{"compound": "Y2Sc4InN7", "space_group": "I4mm", "method": "DFT-PBEsol", "volume [Å³/atom]": 12.4}
{"compound": "Ba2SrZr3O9", "space_group": "P4/mmm, No. 123", "method": "MACE-MPA-0 (machine-learned potential)", "remark": "without LO-TO splitting", "highest zone-center phonon frequency [cm-1]": 775}
{"compound": "ZnSiO3", "space_group": "Ibam, No. 72", "system": "+1% (100) biaxial strain", "method": "DFT-PBEsol", "mean electron effective mass [m_e]": 0.46}
{"compound": "BiInSe2Te", "system": "2D slab", "method": "DFT (LDA)", "remark": "doubtful", "electron affinity [eV]": 5.33}
{"compound": "K3MnAs2", "space_group": "Ibam, No. 72", "method": "DFT-PBE", "lattice constant a [Å]": 8.208, "lattice constant b [Å]": 14.12, "lattice constant c [Å]": 6.733}
{"compound": "ordered Sn0.5Ge0.5Si2N4", "space_group": "Pm, No. 6", "method": "PET-OMAD-S (machine-learned potential)", "formation energy [eV/atom]": -0.73}
{"compound": "Pb2ZrSnO6", "space_group": "Fm-3m, No. 225", "system": "at 7.5 GPa", "method": "PET-MAD-S 1.6 (machine-learned potential)", "volume [Å³/atom]": 13.4}
{"compound": "InGaO3", "space_group": "C2/m", "method": "HSE06@PBE", "theoretical smallest direct gap [eV]": 3.103, "measured": "band gap 3.3 eV (β-Ga2O3 type, approximate)"}
{"compound": "Hf3Si3N8", "space_group": "P-6, No. 174", "method": "PET-OMAD-S+D3(BJ) (machine-learned potential)", "lowest optical phonon at the zone centre (negative if imaginary) [cm⁻¹]": -123.8}
{"compound": "Ni6SbTe2", "space_group": "I4mm, No. 107", "system": "-1% (110) biaxial strain", "method": "DFT (LDA)", "density of states within about 0.2 eV of the Fermi level [states/eV per atom]": 0.641, "energy relative to the unstrained cell [meV/atom]": 1.454, "mean in-plane stress, positive in tension [GPa]": -1.736}
{"compound": "C40 CrSi2", "space_group": "P6222", "method": "DFT-PBE", "mean electron effective mass [m_e]": 0.84, "measured": "electron mass 12 m_e (C40, density-of-states)"}
{"compound": "ordered AlSe0.5S0.5", "space_group": "Pmn2_1, No. 31", "method": "HSE06@PBE", "theoretical band gap [eV]": 2.51}
{"compound": "TiN", "system": "uniaxial strain ∥ [001]: +1.5%", "method": "DFT-PBE", "remark": "without LO-TO splitting", "highest zone-center phonon frequency [cm-1]": 510}
{"compound": "La2AgInSb4", "space_group": "P-4m2, No. 115", "system": "at 6 GPa", "method": "DFT-r2SCAN", "lattice constant a [Å]": 4.350, "lattice constant c [Å]": 10.85, "density [g/cm³]": 7.992, "mean distance to the nearest neighbour [Å]": 3.069, "shortest distance from In to its first shell of neighbours [Å]": 2.995, "longest distance from In to its first shell of neighbours [Å]": 3.076}
{"compound": "beta-Sn3N4", "space_group": "P63/m", "method": "PBE0@PBE", "theoretical band gap [eV]": 1.97, "measured": "Sn3N4 (γ, spinel, Fd-3m): band gap 1.6 eV (direct, approximate)"}
{"compound": "ordered Si0.5Ge0.5", "space_group": "Pnma, No. 62", "system": "uniaxial strain ∥ [010]: +3%", "method": "DFT-PBE", "lattice constant a [Å]": 6.504, "lattice constant b [Å]": 4.067, "lattice constant c [Å]": 6.792, "density [g/cm³]": 3.724, "mean distance to the nearest neighbour [Å]": 2.420, "shortest distance from Si to its first shell of neighbours [Å]": 2.411}